r2SCAN with semicore states gives an O atom (bonded to 1 Ga and 3 Zn at 1.87 to 2.08 Å) in amorphous Ga-Zn oxide (Ga:Zn = 1:5) (defect-free, quenched sample 6) (remark: such values missed their lab check; a learned potential made the glass) a ¹⁷O quadrupole coupling constant (C_Q) of -2.88 MHz.

BEEF-vdW on rescaled rev-vdW-DF2 geometries gives Zn in place of one Si atom 2.6 Å below the Si/Ti-terminated Ti5Si3(0001) surface (remark: the same calculation in rev-vdW-DF2 missed its lab check on pure metals) a Zn-for-Si substitution energy vs. solid zinc and silicon of 1.76 eV and a segregation energy ΔE_seg referenced to a like site 5.1 Å beneath the surface (negative values favour this site) of -0.11 eV.